Calculations on the (101) surface of HfGaAl2 in I4/mmm with DFT (r2SCAN) yield an electron work function of 4.51 eV.
With DFT (r2SCAN), we obtain for Zr3Pd4Ge2Si2 in No. 71 a magnetization M of 0.00 μ_B/atom.
With hybrid DFT (HSE06), we obtain for Hf3SnB8O20 in No. 1 a calculated smallest valence-to-conduction band separation at the same k-point of 5.18 eV and a calculated fundamental gap including spin–orbit effects of 5.14 eV.
With DFT (r2SCAN), we obtain for the Sc2B3C (20-21) surface in No. 191 an electron work function of 3.78 eV.
With hybrid DFT (HSE06), we obtain for HfAl4C4 in No. 166 a calculated smallest valence-to-conduction band separation at the same k-point of 1.47 eV and a calculated fundamental gap including spin–orbit effects of 0.73 eV.
Calculations on YFe11Si in No. 129 with DFT (r2SCAN) yield a weighted surface energy γ̄ (Wulff shape) of 1.34 J m⁻², an area fraction of the dominant facet family in the Wulff shape of 57 %, an equilibrium crystal shape (ECS) flatness of 2.51, a crystal elongation from the Wulff construction of 1 and a 5 nm particle formation energy of 0.060 eV/atom.
With DFT (r2SCAN), we obtain for TiO2 (titanium(IV) oxide) in No. 60 a hydrogenic donor binding energy of 0.8 meV and a static permittivity ε_s in the screened Coulomb potential of a point charge of 225.1.
With DFT (r2SCAN), we obtain for Sc3GeTe in No. 129 a magnetization M of 0.00 μ_B/atom.